First-principles data

| Crystal | System | Method | Remark | Exit energy of the reflected H [eV] | Final-to-initial energy ratio of scattered H [%] | Outgoing angle of the reflected hydrogen atom with respect to the surface normal [°] | Scattering angle of reflected H relative to the incident direction [°] |
|---|---|---|---|---|---|---|---|
| a-Al2O3 with F (reconstructed) | one impact of a neutral 25 eV H atom, incident at 0° to the surface normal, trajectory 1.32 Å from F (height 0.7 Å above the top) and 1.45 Å from Al (depth 0.5 Å below the top), 0 K slab | r2SCAN molecular dynamics | not checked against measurements; one trajectory, not a mean; a learned potential made the glass | 21.78 | 87.1 | 55 | 125 |